Simulation summary

HSE06+D3 gives monoclinic HfO2 a calculated band-gap energy of 5.76 eV. Experimentally, it has a band gap of 5.8 eV (monoclinic).